Task: estimate the hybrid DFT (HSE06) result for a Si atom (bonded to 1 F at 1.59 Å, 2 O at 1.62 to 1.63 Å and 1 Si at 2.28 Å; bonded to the added F; 0.4 Å into the amorphous SiO2 from the interface) at a regular Si-Si bond with added 2 F (charge 0; 0.6 Å into the Si from the interface) in a stack of SiO2 on Si(001) (model 3) (remark: one small model of the interface; atoms move off their sites).
Answer: q$_{IAO}$(Si) in the ground state 1.50 e